Calculated properties

| Formula | Symmetry | System | Method | Result | observed |
|---|---|---|---|---|---|
| 8H-ZnS | P63mc | +2.4% biaxial strain in the (11-20) plane | LDA | calculated Eg (direct) 1.721 eV | unstrained ZnS (8H, P63mc): band gap = 3.83 eV |
| AlMo₃ | Fm3̄m, No. 225 | - | PET-OMat-S (machine-learned potential) | arithmetic mean of the Voigt and Reuss shear moduli 54.72 GPa; Hill Young's modulus EH 151.2 GPa; stiffness matrix element C11 249.7 GPa; stiffness matrix element C12 195.3 GPa; stiffness matrix element C44 87.14 GPa; Voigt-Reuss-Hill Poisson ratio ν_VRH 0.382 | - |